When gaseous ZrF3 (name: zirconium trifluoride) is calculated with binary-encounter-Bethe (BEB) theory on G0W0 levels//ωB97X-D3(BJ) (remark: not checked against measurements), the maximum total electron ionization cross section σ_max is 7.85 Å² and the electron energy at the peak of the ionisation cross section is 102 eV.
When SiH3SiH2 adsorbed on Si-terminated CoSi2(111) precovered with 4.0 (Cp) per nm² (1.49 nm² cell) is calculated with rev-vdW-DF2 (remark: the surface itself rearranges; the layer has a lower arrangement that the search missed), the nearest-neighbour Si_ads–Co_surf distance is 2.24 angstrom, the shortest adsorbate-surface Si-Si bond length is 2.51 angstrom, the nearest-neighbour H_ads–Si_surf distance is 1.74 angstrom, the longest intra-adsorbate Si-H bond length is 1.63 angstrom and the Si-Si bond length of the adsorbed species is 2.38 angstrom.
We ran r2SCAN on Y diffusion via vacancies in cubic AlIr (Pm-3m, no. 221) (on Ir's site, paired with a vacancy of Ir) and found that its Q_Bader(Y), lowest-energy state is 1.41 e, its m_Y, lowest-energy state is 0 μB, its defect-induced volume change upon relaxation, lowest-energy state is 8.5 Å3, its shortest Y-Al distance in the lowest-energy state is 2.72 angstrom and its shortest Y-Ir distance in the lowest-energy state is 2.85 angstrom.
When the ligand transfer F* + AlCl(CH3)2 → CH3* + AlFCl(CH3), which hands CH3 to a top Si atom (originally bonded to 3 N and 1 F) on β-Si3N4(0001) (θ_F = 6.0 nm⁻², θ_NH = 6.0 nm⁻²) (1.50 nm² cell) is calculated with r2SCAN+rVV10 (remark: not checked against measurements), the energy of adsorption before the reaction step (negative if bound) is -0.90 eV, the reaction energy from the separated reactants to the separated products is -0.22 eV, the energy change from the separated reactants to the products as adsorbed, desorption not included is -0.78 eV and the product desorption energy is 0.56 eV.